DFT results

At the PBEsol (partly with r²SCAN force constants) + T-matrix and Boltzmann transport level, substitutional Re on the C site (Re_C) in 3C-SiC (charge +1, 2 unpaired electrons, Re relaxed off the site, no free-carrier scattering, 1e20 defects/cm³) (remark: the same calculation in r2SCAN missed its lab check on dopants that give free carriers; the defect's scattering is probably a little low; leaves out scattering by the defect's spin or reorientation; from a small supercell, whose images affect the defect strongly) shows a lattice thermal conductivity at 300 K (with only the defect's force-constant change) of 238 W/(m K).

According to r²SCAN + T-matrix and Boltzmann transport, interstitial Ni in bixbyite In2O3 (Ia-3) (charge +4, no free-carrier scattering) (remark: this method missed its lab check on dopants that give free carriers; the defect's scattering is probably a little low; rough, as it's largely extrapolated to long waves) has a lattice thermal conductivity at 300 K (1e21 defects/cm³) of 3.49 W/(m K).